Computed values

DFT-LDA predicts that Al2As3Ga (No. 156) (remark: without LO-TO splitting) has a highest zone-center phonon of 378 cm-1. r2SCAN meta-GGA predicts that Al2NiW (No. 225) (remark: without LO-TO splitting) has a highest zone-center phonon of 317 cm-1.